Computed values

According to PBEsol+D3(BJ), Zn2Hg2Se2TeS (R3m) has an E_form of -0.31 eV atom⁻¹.
According to PBE+D3(BJ), As substituting for S in Cd3S2Se (I4/mmm) (10% As) (remark: doubtful) has a density of states within about 0.4 eV of the Fermi energy of 0.220 states/eV per atom.
According to HSEsol, an oxygen-on-nitrogen substitution in CrN (I4/mmm) (site fraction 1/16) has a net magnetic moment of the simulation cell (spin only) of 0.213 μ_B and a maximum local spin moment of 2.430 μ_B.
At the PBEsol level, a neutral N interstitial in ScInN2 (P3m1) (36-atom cell, from the pure elements) shows an E_f of 2.23 eV.
According to RPBE, a (110) thin film of Ga2RuLi (t ≈ 11 Å, outermost Ga atoms replaced with Ge) has a density of states within about 0.2 eV of the Fermi energy of 0.545 states/eV per atom.
According to PBE+D3(BJ), WNbN2Cl2 (Cm) has a volume of 15.1 Å³ per atom.
At the PBEsol level, a sulfur-on-nitrogen substitution (next to 2 Hf, 1 Ti and 3 Zr) in TiZr2HfN4 (P2/m) (site fraction 1/16) shows an a-axis length of 5.498 Å, a unit cell dimension b of 3.192 Å, a cell parameter along the c axis of 5.524 Å, an average nearest-neighbor distance at the 6-coordinate dopant site of 2.423 Å and a per-atom volume change ΔV/V0 of 3.085 %.
According to r2SCAN, a (100) slab of Ni2LuB2C (I4/mmm) (film thickness 6.9 Å) has a density of states within about 0.2 eV of the Fermi energy of 0.492 states/eV per atom.